First-principles data

* tetragonal MgF₂(110) on tetragonal TiAl(001): r2SCAN+rVV10 (remark: an idealized interface; this method failed its lab check) static (relaxed-ion) inverse interfacial capacitance -2.4 m²/F, extra SiO₂-equivalent thickness with electronic and lattice screening -0.8 angstrom